We ran r2SCAN+rVV10 with HSE06 band edges on a rhombohedral RbErO2(0001)/rhombohedral Sr2NI(0001) heterostructure (remark: 4f levels left out) and found that its VBO (film relative to the substrate) is 1.48 eV and its CBO (film relative to the substrate) is 3.77 eV.
We ran r2SCAN+rVV10 with HSE06 band edges on P42/mnm MgF2(100) on I4/mmm Ba2ZnN2(001), fit 3 and found that its VBO (film relative to the substrate) is -8.58 eV and its CBO (film relative to the substrate) is -0.127 eV.
When a cubic Li2S(111)/apatite Ca5P3O12F(11-20) heterostructure is calculated with r2SCAN+rVV10 with HSE06 band edges, the VBO (film relative to the substrate) is 2.48 eV and the CBO (film relative to the substrate) is -0.744 eV.
When Pnma PbCl2(001) on R-3m Ca2AsI(0001) is calculated with r2SCAN+rVV10 with HSE06 band edges, the VBO (film relative to the substrate) is -2.98 eV and the CBO (film relative to the substrate) is -0.826 eV.
When a perovskite KTaO3(100)/orthorhombic perovskite BaTiO3(100) heterostructure is calculated with r2SCAN+rVV10 with HSE06 band edges, the VBO (film relative to the substrate) is -0.711 eV and the CBO (film relative to the substrate) is -0.796 eV.
When a tetragonal Ba2CaWO6(001)/cubic Si(100) heterostructure, coincidence cell 2 is calculated with r2SCAN+rVV10 with HSE06 band edges, the VBO (film relative to the substrate) is -3.78 eV and the CBO (film relative to the substrate) is -0.655 eV.
When C2/m Lu2Si2O7(110) on I-42d CuBS2(101) is calculated with r2SCAN+rVV10 with HSE06 band edges, the VBO (film relative to the substrate) is -3.18 eV and the CBO (film relative to the substrate) is 0.810 eV.
We ran r2SCAN+rVV10 with HSE06 band edges on F-43m CdS(110) on F-43m BAs(110) and found that its VBO (film relative to the substrate) is -1.74 eV and its CBO (film relative to the substrate) is -1.38 eV.